Simulation summary

r2SCAN+rVV10 run on orthorhombic V2B3 (010)/4H SiC (10-10) stack finished: minimum atom–atom distance between film and substrate = 1.67 angstrom, interfacial dipole energy = -0.51 eV
r2SCAN with HSE06 band edges run on largely disordered NbNi on amorphous Al2O3 (remark: a learned potential made the glass; doubtful) finished: p-type Schottky barrier = 4.429 eV
r2SCAN+rVV10 run on Cmcm HfTe5(010) on I4/mmm TiAl3(001) finished: work of separation W_sep = 1.20 J/m^2, minimum atom–atom distance between film and substrate = 2.54 angstrom, interfacial contact potential = 0.14 eV
HSE06+SOC run on Zn0.1875Cd0.3125Mg0.5S/Ge on Ge(110) (remark: this method failed a lab check: barrier for electrons) finished: band offset CBM(Ge) − CBM(Zn0.1875Cd0.3125Mg0.5S) = -0.031 eV
r2SCAN+rVV10 with HSE06 band edges run on monoclinic TaSb2 (20-1)/orthorhombic FeP2 (010) (remark: this method failed a lab check: a barrier's change between two metals on one substrate) finished: n-type Schottky barrier = 0.31 eV, p-type Schottky barrier = 1.31 eV
r2SCAN+rVV10 run on W (110) on MoO2 (100) (remark: this method failed its lab check) finished: work of separation W_sep = 2.66 J/m^2, work of adhesion (limited to the metal's work of cohesion) = 2.66 J/m^2, contact angle (CA) = 109 °
HSE06+SOC run on Zn0.0625Mg0.9375S0.4375Te0.5625/ZnTe grown on ZnTe(001) finished: band offset CBM(ZnTe) − CBM(Zn0.0625Mg0.9375S0.4375Te0.5625) = 0.016 eV, band offset VBM(Zn0.0625Mg0.9375S0.4375Te0.5625) − VBM(ZnTe) = -0.849 eV, calculated energy gap of Zn0.0625Mg0.9375S0.4375Te0.5625 = 2.823 eV, calculated energy gap of ZnTe = 1.989 eV
r2SCAN with HSE06 band edges run on Sc3CoC4/AlSb (110) Schottky contact (remark: this method failed its lab check) finished: n-type Schottky barrier = 0.85 eV, p-type Schottky barrier = 0.72 eV
r2SCAN+rVV10 run on orthorhombic NiSi (011)/tetragonal Ta2Si (101) stack finished: work of separation W_sep = 3.70 J/m^2, minimum atom–atom distance between film and substrate = 2.28 angstrom, interfacial contact potential = 0.71 eV
DFT (r2SCAN) run on MgRh on GaAs(001) finished: γ_int = 0.36 J/m^2
r2SCAN+rVV10 with HSE06 band edges run on Au (111) on LiTaO3 (10−10) finished: n-type Schottky barrier = 2.39 eV
r2SCAN+rVV10 with HSE06 band edges run on orthorhombic La3TaO7 (001)/zinc-blende AlSb (110) stack finished: band offset VBM(La3TaO7) − VBM(AlSb) = -3.59 eV, band offset CBM(La3TaO7) − CBM(AlSb) = -0.22 eV
r2SCAN+rVV10 run on F-43m CuCl(110) on I-42d ZnGeP2(110) finished: ideal work of separation = 1.10 J/m^2, d_min across the interface = 2.17 angstrom, dipole at the interface = -0.09 eV
r2SCAN+rVV10 run on cubic InAs (110)/hexagonal LiO (11-20) stack finished: work of separation W_sep = 0.63 J/m^2, minimum atom–atom distance between film and substrate = 2.26 angstrom, interfacial dipole energy = 1.46 eV
r2SCAN+rVV10 run on Mo(110) on ZrO2(−111) (baddeleyite structure) finished: interfacial distance = 1.49 angstrom
DFT (r2SCAN) run on CuTe/AlGaAs2 (110) Schottky contact finished: γ_int = 0.71 J/m^2
r2SCAN+rVV10 run on Pnma TiSi(001) on Fm-3m Pd(111) finished: work of separation W_sep = 4.21 J/m^2, minimum atom–atom distance between film and substrate = 2.28 angstrom, interfacial contact potential = -1.38 eV
r2SCAN+rVV10 with HSE06 band edges run on TaN (10-10) [P-6m2]/tetragonal MgF2 (100) (remark: this method failed a lab check: a barrier's change between two metals on one substrate) finished: n-type Schottky barrier = 4.13 eV, p-type Schottky barrier = 5.50 eV
r2SCAN with hybrid band edges run on film of a-Y0.8Sr0.2O1.02N0.25 on GaN (remark: a learned potential made the glass; this method failed a lab check: barrier for electrons) finished: conduction band offset (CBO, Y0.8Sr0.2O1.02N0.25 minus GaN) = 0.687 eV
r2SCAN+rVV10 with HSE06 band edges run on orthorhombic Sr3GeO (100)/zinc-blende ZnTe (110) stack finished: band offset VBM(Sr3GeO) − VBM(ZnTe) = 1.08 eV, band offset CBM(Sr3GeO) − CBM(ZnTe) = -0.30 eV
r2SCAN+rVV10 run on hexagonal ZrNi3 (10-10)/orthorhombic ZnGeN2 (100) stack (remark: this method failed a lab check: work of separation) finished: work of separation W_sep = 3.26 J/m^2
r2SCAN+rVV10 with HSE06 band edges run on In (101) on BeAl2O4 (100) finished: n-type Schottky barrier = 4.10 eV
DFT (r2SCAN) run on Rh2Si/ZnSe (001) Schottky contact finished: γ_int = 1.46 J/m^2
r2SCAN+rVV10 with HSE06 band edges run on cubic Co2MnSi (111)/fluorite CaF2 (111) (remark: this method failed a lab check: a barrier's change between two metals on one substrate) finished: n-type Schottky barrier = 2.66 eV, p-type Schottky barrier = 6.83 eV
r2SCAN+rVV10 run on cubic CoSi2 (111)/trigonal HfS2 (0001) stack finished: minimum atom–atom distance between film and substrate = 2.46 angstrom, interfacial dipole energy = -0.04 eV
dielectric-dependent PBE0 run on film of a-Sr0.9Hf0.1O1.1 on Si (remark: a learned potential made the glass; this method failed its lab check) finished: calculated energy gap of the insulator = 4.348 eV
r2SCAN+rVV10 run on tetragonal CuInS2 (110)/hexagonal CrSi2 (10-10) stack finished: minimum atom–atom distance between film and substrate = 2.13 angstrom
r2SCAN+rVV10 run on orthorhombic Co2Si (001)/tetragonal W5Si3 (110) stack finished: work of separation W_sep = 4.55 J/m^2, minimum atom–atom distance between film and substrate = 2.16 angstrom, interfacial contact potential = 0.05 eV
HSE06+SOC run on Al0.1875Ga0.8125P0.6875Sb0.3125/Ge grown on Ge(110) finished: band offset VBM(Al0.1875Ga0.8125P0.6875Sb0.3125) − VBM(Ge) = -0.521 eV, calculated energy gap of Al0.1875Ga0.8125P0.6875Sb0.3125 = 1.492 eV, calculated energy gap of Ge = 0.716 eV
DFT (r2SCAN) run on Hf3Ge2/AlP (001) Schottky contact finished: γ_int = 0.60 J/m^2
r2SCAN+rVV10 with HSE06 band edges run on cubic HfO2 (111)/tetragonal HgI2 (001) stack finished: band offset VBM(HfO2) − VBM(HgI2) = -1.15 eV, band offset CBM(HfO2) − CBM(HgI2) = 2.51 eV
r2SCAN+rVV10 run on tetragonal AgGaSe2 (101)/trigonal BaZnO2 (01-12) stack finished: work of separation W_sep = 1.31 J/m^2, minimum atom–atom distance between film and substrate = 1.82 angstrom, interfacial dipole energy = 1.57 eV